Calculated properties

With a mean-field microkinetic model on optB88-vdW//rev-vdW-DF2 (worse than guessing on published processes), we obtain for thermal ALD of rhodium films on Rh(111) from [Rh(acac)3] with consecutive O2 and NH3 exposures (doses: 10 Pa for 2 s then 100 Pa for 10 s then 100 Pa for 10 s, with 5 s purges, acac: acetylacetonate) (remark: this model missed its lab check; the model has no sink for the precursor's carbon, so any that stays limits growth; no growth of Rh, with solid RhO2 favoured; that may be false, as this functional puts deposition too far uphill) a net Rh growth per cycle at 100 °C of 0.00 atoms/nm². With PBE0-D3(BJ)//ωB97X-D3(BJ), we obtain for the gas-phase dissociative electron attachment e⁻ + Ta(NEt)Br3 → TaBr3 + NEt⁻ (remark: not checked against measurements; a ground state's spin is unsure) a thermochemical threshold at 0 K of 5.95 eV. Calculations on the reaction acac* → CH3C(CH)O* + CH3CO* on Al/Rh-terminated RhAl(110) (acac: acetylacetonate) with optB88-vdW//rev-vdW-DF2 (remark: not checked against measurements) yield an energy of reaction with all species adsorbed separately of 0.06 eV. Calculations on GaN in P6_3mc, No. 186 (B4 structure, tensile axis ∥ [2-1-10], uniaxial stress state) with r²SCAN yield a σ_true (tension, ε = 27.5%) of 38.6 GPa. With r²SCAN, we obtain for Si3Ge (P-4m2) with As on 0.694% of the Si sites (2.5×10²⁰ cm⁻³) (ordered alloy, periodic array of neutral dopants, site beside 2 Si and 2 Ge, at the undoped r2SCAN lattice, site symmetry mm2, no spin-orbit coupling) (remark: not checked against measurements; another form is close in energy, and other methods may prefer it) an energy of the conduction valley at 0.33 of the way from Γ to Z relative to the band edge (undoped host) of 0.189 eV and a change on doping in the energy of the conduction valley at 0.33 of the way from Γ to Z relative to the band edge of -0.012 eV. With RPBE, we obtain for sulfur at the coincidence interface of copper (111) with silicon-terminated 3C-SiC(111) (A = 0.72 nm² per solute, coincidence lattice of 13:9 surface meshes, azimuthal rotation 13.9°, SiC strained by -1.4% and -1.4%) (remark: not checked against measurements; an idealized interface, with no sites tried inside the SiC) an E_seg,min (from a bulk Cu substitutional site, negative if bound) of -1.27 eV. With r²SCAN, we obtain for an O atom (of a hydroxyl; neighbours In at 2.19 Å (which has 7 O), In at 2.29 Å (4 O), In at 2.43 Å (5 O); H at 1.000 Å; 1.0 Å from the defect) at interstitial H (charge -1; as a hydroxyl; nearest metals In at 2.5 Å, Zn at 2.6 Å, In at 2.7 Å, In at 2.9 Å and In at 2.9 Å) in amorphous In-Zn oxide (In:Zn = 2:1) (remark: not checked against measurements; a learned potential made the glass; it may ionize in a larger cell; metals trap two of the electrons, and in HSE06 such forms are almost never as stable as charge +1; includes a lasting rearrangement of the glass; without the cell's charged background, about 0.2 eV higher per unit of positive charge; with the core hole its sign may differ) an initial-state ΔBE(O 1s) vs. the O mean in the defect-free film of 0.13 eV and a defect-induced initial-state shift in the O 1s binding energy of the same atom of -0.03 eV. Calculations on an In atom (bonded to 5 O; 3.72 Å from the defect) at an O vacancy (charge 0; the missing O was bonded to 1 In and 2 Ga; nearest metals Ga at 1.5 Å, Ga at 1.7 Å, In at 2.4 Å, In at 3.2 Å and Ga at 3.6 Å) in amorphous InGaZnO4 (cooled at 3 K/ps) with HSE06 on r2SCAN geometries (remark: such values missed their lab check, which had only other elements; a learned potential made the glass; the sign means little, as η is near 1) yield a C_Q(¹¹⁵In) of 254 MHz. With scalar-relativistic ωB97M-V, we obtain for the Be–Hg pair (neutral atoms, isolated) (most stable electronic state found, E = 0 for the dissociated atoms) (remark: not checked against measurements) an interatomic potential at 1 Å of 47.80 eV, an interatomic potential at 1.1 Å of 31.55 eV, an interatomic potential at 1.2 Å of 21.25 eV, an interatomic potential at 1.3 Å of 14.51 eV, an interatomic potential at 1.4 Å of 9.989 eV and an interatomic potential at 1.5 Å of 6.894 eV. With r2SCAN+rVV10, we obtain for SiMe3(NHSiMe3) adsorbed on bare Cu(111) (intact molecule, surface coverage 0.67 nm^-2) a net atoms-in-molecules (Bader) charge on the adsorbate of -0.05 e and an adsorption-induced work function change of -0.39 eV. Calculations on the reaction O-H* + SiMe3Cl → O-SiMe3* + HCl (SiMe3Cl = chlorotrimethylsilane) on amorphous SiO2 with 4.1 OH per nm² (1.45 nm² cell, gas at 10 Pa) with transition-state theory on HSE06-D3(BJ)//r2SCAN+rVV10 (remark: not checked against measurements; one patch of a glass that a learned potential made; the slab has a lower form) yield an activation energy from the local Arrhenius slope for gaseous product desorption at 250 °C of 0.28 eV and a base-10 logarithm of the product desorption rate constant in s⁻¹ at 250 °C of 12.7. Calculations on a metal with a share of the trapped electrons at interstitial H (charge -1; with two electrons trapped on metals) in a-In–Ga–Zn–O with cation ratio In:Ga:Zn = 1:2:1 with HSE06 on r2SCAN geometries (remark: such values missed their lab check; a learned potential made the glass; some sites may ionize in a larger cell; some sites include a lasting rearrangement of the glass; most sites are probably less stable than at charge +1) yield a mean abs(C_Q) of ⁶⁷Zn for 4 sites with Zn as that atom of 23.6 MHz, an unsigned ⁶⁷Zn QCC (C_Q), min. over 4 Zn sites of 14.6 MHz, a max abs(C_Q) of ⁶⁷Zn over 4 sites where the atom is Zn of 28.6 MHz and a site-to-site variation in the absolute ⁶⁷Zn quadrupole coupling constant C_Q (1σ, 4 zinc sites) of 6.2 MHz. With transition-state theory on r2SCAN+rVV10, we obtain for (cyclopentadienyl)tris(dimethylamido)hafnium adsorbed on a full inhibitor layer of hexanethiol (bound by HexSH → C6H13S* + ½ H2; 5.7 per nm²), less one molecule per cell, on bare (0001) face of ruthenium (1.57 nm² supercell, gas pressure 10 Pa) (remark: not checked against measurements; with estimated vibrations) a lg θeq for molecular adsorption at 250 °C, with no reactions considered of -9.2. Calculations on Y/Ta co-substituted Pca2₁ ZrO2 (Y on 6.25% of cation sites, Ta on 6.25% of cation sites) ((001) film with εxx = εyy = 0% in the film plane, one Zr28Y2Ta2O64 SQS supercell, all polar units switched together via the tetragonal phase) with r²SCAN (remark: not checked against measurements) yield an energy of the switched state referenced to the as-built state, dopants staying on the same sites of -3.8 meV per formula unit and a ferroelectric polarization Ps along c, half of the total reversal 2P_s of 50.7 μC/cm². Calculations on an O atom (neighbours Ga at 1.82 Å (which has 4 O), Ga at 1.86 Å (3 O), Zn at 2.00 Å (4 O); 2.72 Å from the defect) at an O vacancy (charge +1; the missing O was bonded to 2 Ga and 1 Zn; nearest metals Ga at 1.9 Å, Zn at 2.3 Å, Ga at 2.4 Å, Ga at 2.9 Å and Ga at 3.3 Å) in amorphous Ga-Zn-O with Ga:Zn = 2:1 with HSE06 on r2SCAN geometries (remark: not checked against measurements; a learned potential made the glass; this form is never the stable one in HSE06) yield a one-third of the trace of the ¹⁷O hyperfine tensor of -75.0 MHz, a ¹⁷O hyperfine tensor eigenvalue closest to zero of -62.0 MHz, a ¹⁷O hyperfine principal value (intermediate in magnitude) of -63.0 MHz and a principal ¹⁷O HFCC (largest in magnitude) of -101 MHz. With LDA, we obtain for tetragonal ZrO2 in P42/nmc with Sn at 3.12% of the cation sites and uncompensated O vacancies at 3.12% of the O sites (zero stress, one Zr31SnO62 special quasirandom structure (SQS)) (remark: not checked against measurements) a minimum pseudocubic lattice parameter of 5.034 angstrom, a length of the middle pseudocubic axis of 5.038 angstrom and a longest edge of the pseudocubic cell of 5.109 angstrom. With r2SCAN-D4//ωB97X-D3(BJ), we obtain for gaseous CS2 (name: carbon disulfide) (remark: this method's mean absolute error is over its lab check's limit) a vertical IP of 10.05 eV. Calculations on water attack facilitated by HF(aq) on the SiN_x model cluster Si(OH)3-NHSiH3 with rupture of the Si–N bond (3 extra explicit H2O, [etchant] = 1 M, associative pathway) with PBE0-D3(BJ)/SMD//B3LYP-D4 (remark: this method missed its lab check; ωB97M-V's Si-N barriers are far below those from measured etch rates) yield a Gibbs free energy barrier at 25 °C (largest rise from the reactants or any preceding minimum, including off-path minima) of 55.1 kJ/mol and a per-bond log10 TST rate (rate in s⁻¹) for 1 M etchant at T = 25 °C of 3.1. With B2GP-PLYP-D3(BJ)//ωB97X-D3(BJ), we obtain for the gas-phase dissociative ionization e⁻ + TiH2F → TiHF + H⁺ + 2 e⁻ (remark: not checked against measurements) a thermochemical threshold at 0 K of 16.19 eV. Calculations on an I-on-P substitution (I(P)) in ZB InP (1×10²⁰ cm⁻³ of defects in the +2 charge state, neglecting phonon-carrier scattering) with r2SCAN + T-matrix and Boltzmann transport (remark: this method missed its lab check on dopants that give free carriers; the defect's scattering is probably a little low) yield a κL (300 K, defect IFC perturbation only) of 21.9 W/(m·K). With ωB97M-V//ωB97X-D3(BJ), we obtain for the gas-phase dissociation YS⁻ → Y + S⁻ (remark: not checked against measurements; an atom's spin-orbit lowering may be too small) a ΔE of dissociation at 0 K of 4.72 eV. With r²SCAN, we obtain for an O atom (bonded to 2 In, 1 Ga and 1 Zn; 3.26 Å from the defect) at an O vacancy (charge +2; the missing O was bonded to 1 In and 3 Zn; nearest metals Zn at 2.0 Å, In at 2.3 Å, Zn at 2.4 Å, Zn at 2.5 Å and In at 3.6 Å) in a-In–Ga–Zn–O with cation ratio In:Ga:Zn = 5:1:6 (remark: such values missed their lab check; a learned potential made the glass) a ¹⁷O C_Q of 2.32 MHz and an EFG asymmetry parameter η of 0.54. With B3LYP-D4/C-PCM, we obtain for the first intermediate in the aqueous cleavage of the Si-N bond of Si(NHSiH3)(NH2)2-NH2 (a cluster model of silicon nitride) by water (3 further explicit waters, in pure water, associative path; at this point: adduct) a silicon–nitrogen separation along the bond to the leaving group of 1.758 angstrom, a length of the new Si-O bond of 1.756 angstrom and an angle between the newly bound group and the leaving group at the reaction center of 92 °. With HSE06 ΔSCF, we obtain for a Zn atom (bonded to 3 O at 1.86 to 1.92 Å; 1.8 Å from the defect's centre; at the interface) at an O vacancy with added 2 H (charge +4; 0.3 Å into the amorphous InGaZn4O7 from the interface) in a stack of amorphous Al2O3 on an amorphous InGaZn4O7 substrate (remark: atoms' shifts narrowly missed their lab check; one small model of the interface; includes a wider rearrangement of the stack; atoms move off their sites; the passivant doesn't stay bonded at the defect) a defect-induced shift in the Zn 2p binding energy of the same atom of 1.57 eV.